First-principles data

SrMgSF$_{2}$ (P4mm) / r2SCAN / K/G 2.25 / longitudinal acoustic velocity 5.46 km/s / shear sound velocity 2.88 km/s / average speed of sound 3.22 km/s / Debye temperature 370 K / κ$_{min}$ 0.93 W m⁻¹ K⁻¹
CuGe$_{2}$As$_{3}$ (Cc) / r2SCAN / K/G 1.70 / longitudinal acoustic velocity 4.86 km/s / shear sound velocity 2.79 km/s / average speed of sound 3.10 km/s / Debye temperature 330 K / κ$_{min}$ 0.74 W m⁻¹ K⁻¹